{"compound": "PbGe2Se3", "space_group": "#63", "method": "HSE12s", "volume [Å³/atom]": 24.9}